Calculated properties

Task: estimate the DFT (r2SCAN) result for gallium on the silicon site near the interface of Si₃N₄ on polar-face Al₀.₂₅Ga₀.₇₅N (5.6 Å into a-Si₃N₄ from interface 1, where Si₃N₄ meets the metal-polar (0001) face of Al₀.₂₅Ga₀.₇₅N, site with 4 bonds to N) (remark: one site in one model; shallow levels aren't counted; includes a wider rearrangement of the stack).
Answer: equilibrium charge state with EF = E_VBM of Al₀.₂₅Ga₀.₇₅N 1 e and stable charge state at the CBM of Al₀.₂₅Ga₀.₇₅N -1 e